First-principles data

According to RPBE//r2SCAN+rVV10, the etch step H(g) → H (on the site's own Si), with the surface's Si-Si (the named bond) parted, which frees SiH2(OH)2 (the first reaction of H• near the Si-Si back bond of (*Si)SiH(OH)2) on Si(111) with one H on each top Si atom (cell area 1.15 nm²) (remark: r2SCAN+rVV10 missed its lab check on barriers; another bond may react more easily; its electronic state is in doubt; semilocal DFT tends to lower or remove radicals' barriers) has an activation energy of the reverse reaction of 1.45 eV. At the ωB97X-D3(BJ) level, gaseous AlBr3(NCMe)⁻ (doublet, anion of: (acetonitrile)tribromoaluminium) shows a zero-point energy EZP of 1.339 eV.